Calculated properties

ZrGe (space group Cmcm), (010) facet
functional: r2SCAN
work function: 4.38 eV

Nd2IrAg (space group P21/m), (001) facet
functional: r2SCAN
work function: 2.45 eV

ScHf2N3 (space group C2/m), (10-1) facet
functional: r2SCAN+rVV10
work function: 1.95 eV

La5B2N6 (space group C2/m), (111) facet
functional: r2SCAN
work function: 1.72 eV

Th4OsBi3 (space group P2/c), (010) surface
functional: r2SCAN+rVV10
work function: 3.93 eV

Y2CuSn6 (space group Cmmm), (131) facet
functional: r2SCAN
work function: 4.02 eV

Y2Se (space group R-3m), (0001) facet
functional: r2SCAN
work function: 3.33 eV

NaBa3O2 (space group P21/m), (10-1) facet
functional: r2SCAN
work function: 2.45 eV

Hf2CuGe4 (space group Cmcm), (150) facet
functional: LDA
work function: 4.73 eV

Ti2AlC MAX phase (space group P63/mmc), (10-10) surface
functional: PBEsol
work function: 4.09 eV

Sc6Mg2N (space group Fm-3m), (311) surface
functional: r2SCAN
work function: 3.26 eV

ordered ScIn1.5Al0.5 (space group Cmmm), (131) facet
functional: r2SCAN
work function: 4.09 eV